First-principles data

- orthorhombic benzene (C6H6): r2SCAN with spin–orbit coupling magnitude of the valence-band spin splitting 0.00 meV, valence-band spin-splitting coefficient α 0.00 eV Å, conduction band spin-splitting energy 0.00 meV, conduction-band spin-splitting constant α 0.00 eV Å
- SrThF6 (Fm-3m): r2SCAN with spin–orbit coupling magnitude of the valence-band spin splitting 0.00 meV, valence-band spin-splitting coefficient α 0.00 eV Å, conduction band spin-splitting energy 0.00 meV, conduction-band spin-splitting constant α 0.00 eV Å
- C18H24K2O8S2 (P-1): r2SCAN with spin–orbit coupling magnitude of the valence-band spin splitting 0.00 meV, valence-band spin-splitting coefficient α 0.00 eV Å, conduction band spin-splitting energy 0.00 meV, conduction-band spin-splitting constant α 0.00 eV Å
- tetragonal SnBaP2 (I-42d): r2SCAN with spin–orbit coupling magnitude of the valence-band spin splitting 0.00 meV, conduction band spin-splitting energy 3 meV
- triclinic C34H42Cl2N2 (P-1): r2SCAN with spin–orbit coupling magnitude of the valence-band spin splitting 0.00 meV, valence-band spin-splitting coefficient α 0.00 eV Å, conduction band spin-splitting energy 0.00 meV, conduction-band spin-splitting constant α 0.00 eV Å
- orthorhombic V2TlSbO8 (Pnma): r2SCAN with spin–orbit coupling magnitude of the valence-band spin splitting 0.00 meV, valence-band spin-splitting coefficient α 0.00 eV Å, conduction band spin-splitting energy 0.00 meV, conduction-band spin-splitting constant α 0.00 eV Å
- orthorhombic trichloromethane (Pnma): r2SCAN with spin–orbit coupling magnitude of the valence-band spin splitting 0.00 meV, valence-band spin-splitting coefficient α 0.00 eV Å, conduction band spin-splitting energy 0.00 meV, conduction-band spin-splitting constant α 0.00 eV Å
- triclinic Ti3TeO8 (P1): r2SCAN with spin–orbit coupling magnitude of the valence-band spin splitting 0.00 meV, conduction band spin-splitting energy 20 meV